Calculated properties

Task: estimate the r²SCAN on HSE06 geometries result for O on N's site next to a vacancy of N in BN (F-43m) (charge +1, spin 1/2, about Cs symmetry, nucleus: B with 2 N at 1.56 Å and 1 B at 1.93 Å, with the most spin) (remark: this charge is never the stable one).
Answer: nuclear quadrupole coupling constant of ¹¹B 1.42 MHz and Voronoi spin population of the atom 0.344 electrons